First-principles data

O3 Pb1 Rb2 (space group Cmcm); LAK; calculated minimum direct band gap: 1.836 eV
Cl2 Zn1 (space group P42/mnm); GLLB-SC; calculated minimum direct band gap: 5.119 eV
TiWAl2Co2 (space group Pm); EAM (force field); cell volume per atom: 14.6 Å^3/atom
cubic K2PtBr6 (space group Fm-3m), +3.6% shear strain between [110] and [001]; r2SCAN meta-GGA; electron effective mass m*: 0.47 m0
Ga4 La1 Pt4 Y1 (space group P4mm), at 12 gigapascals; DFT (PBEsol); a-axis length: 4.045 angstrom; cell length c: 10.50 angstrom; D_calc: 12.44 g/cc; mean nearest-neighbour (NN) spacing: 2.559 angstrom; minimum distance from Pt to its nearest neighbors: 2.352 angstrom; d_max from Pt to its first coordination shell: 2.498 angstrom
SrPbZrTiO6 (space group F-43m); DFT (PBE); cell volume per atom: 13.4 Å^3/atom
Hg1 S2 Zn1 (space group P63mc); DFT (PBEsol); G_VRH: 22.60 GPa; E_Hill: 60.93 GPa; c11: 92.16 GPa; c12: 51.38 GPa; c13: 48.67 GPa
C1 Pt1 Si1 Sn1 (space group R3m), at 16 gigapascals; r²SCAN+rVV10; lowest zone-center optical phonon frequency (negative if imaginary): 97.04 1/cm